Computed values

Pd2Pt5Cu2 (No. 12) | DFT-r2SCAN | Pd 4d electron count per atom (filled states): 9.3 | centre of gravity of the occupied Pd 4d states with respect to the Fermi energy: -2.88 eV | Pt 5d electron count per atom (filled states): 9.0 | centre of gravity of the occupied Pt 5d states with respect to the Fermi energy: -3.17 eV | Cu 3d electron count per atom (filled states): 9.7 | centre of gravity of the occupied Cu 3d states with respect to the Fermi energy: -2.22 eV
Nd3AgSiSe7 (No. 173) | r2SCAN+rVV10 | compression modulus: 64 GPa
RbK2TeF (No. 123) | r2SCAN+rVV10 | magnitude of the K quadrupole coupling constant: 2.70 MHz | highest K NQR frequency: 1.35 MHz | electric field gradient Vzz at Te: 5.30 ×10²¹ V/m² | EFG asymmetry parameter η at the Te site: 0.00 | electric field gradient Vzz at F: -1.16 ×10²¹ V/m² | EFG asymmetry parameter η at the F site: 0.00
InV4Se8 (R-3m) | DFT-r2SCAN | mean Bader atomic volume of indium: 18.0 Å³ | mean Bader atomic volume of vanadium: 10.4 Å³ | mean Bader atomic volume of selenium: 29.7 Å³